Computed values

We ran a mean-field microkinetic model on optB88-vdW//rev-vdW-DF2 (worse than guessing on published processes) on thermal ALD of Ni on Ni(111) using NiCp(NO) followed by NH3 and then H2 (doses: 10 Pa for 2 s then 100 Pa for 10 s then 100 Pa for 10 s, with 5 s purges) (remark: this model missed its lab check; the model has no sink for the precursor's carbon, so any that stays limits growth; no sign that the precursor is stable) and found that its T_max of the ALD window (temperature scan from 50 to 400 °C) is 400 °C.

We ran a mean-field microkinetic model on optB88-vdW//rev-vdW-DF2 (worse than guessing on published processes) on thermal ALD of Rh on Rh(100) from Rh(C2H4)2(acac), then H2O (doses: 10 Pa for 2 s then 100 Pa for 10 s, with 5 s purges, acac: acetylacetonate) (remark: this model missed its lab check; the model has no sink for the precursor's carbon, so any that stays limits growth; no sign that the precursor is stable; saturation is unsure, as dense layers rebuild the surface) and found that its T_max of the ALD window (temperature scan from 50 to 400 °C) is 400 °C.

We ran a mean-field microkinetic model on r2SCAN+rVV10//rev-vdW-DF2 (worse than guessing on published processes) on thermal ALD of Ru on Ru(10-15) from Ru(dmpd)2, then HCOOH (doses: 10 Pa for 2 s then 100 Pa for 10 s, with 5 s purges, dmpd: 2,4-dimethylpentadienyl) (remark: this model missed its lab check; every site acts as a step edge in the model; the precursor already loosens a ligand as it lands; the model has no sink for the precursor's carbon, so any that stays limits growth; no sign that the precursor is stable) and found that its T_max of the ALD window (temperature scan from 50 to 400 °C) is 400 °C.

We ran a mean-field microkinetic model on r2SCAN+rVV10//rev-vdW-DF2 (worse than guessing on published processes) on Co on Co(0001) by thermal ALD, cobaltocene pulse, then O2 pulse, then NH3 pulse (doses: 10 Pa for 2 s then 100 Pa for 10 s then 100 Pa for 10 s, with 5 s purges) (remark: this model missed its lab check; the model has no sink for the precursor's carbon, so any that stays limits growth; no sign that the precursor is stable) and found that its T_max of the ALD window (temperature scan from 50 to 400 °C) is 400 °C.

When thermal ALD of Mo on Mo(111) from Mo(CH2CHCH2)Cp(CO)2, then O3 (doses: 10 Pa for 2 s then 100 Pa for 10 s, with 5 s purges) is calculated with a mean-field microkinetic model on optB88-vdW//rev-vdW-DF2 (worse than guessing on published processes) (remark: this model missed its lab check; the growth of metal is probably false, as such processes give oxides; the precursor already loosens a ligand as it lands; the model has no sink for the precursor's carbon, so any that stays limits growth; no sign that the precursor is stable; saturation is unsure, as dense layers rebuild the surface), the T_max of the ALD window (temperature scan from 50 to 400 °C) is 400 °C.

When thermal ALD of platinum on Pt(111) with Pt(CH2CHCH2)2 as the precursor, followed by O3 and then H2 (doses: 10 Pa for 2 s then 100 Pa for 10 s then 100 Pa for 10 s, with 5 s purges) is calculated with a mean-field microkinetic model on r2SCAN+rVV10//rev-vdW-DF2 (worse than guessing on published processes) (remark: this model missed its lab check; the precursor already loosens a ligand as it lands; the model has no sink for the precursor's carbon, so any that stays limits growth; no sign that the precursor is stable; near this end, growth that counts as self-limited may still rise with the dose), the T_max of the ALD window (temperature scan from 50 to 400 °C) is 400 °C.